Compound  Space group  Functional  Bulk modulus K [GPa]
BaAg2HfS4  I222  r2SCAN  38
iridarsenite (iridium diarsenide)  P21/c  r2SCAN  169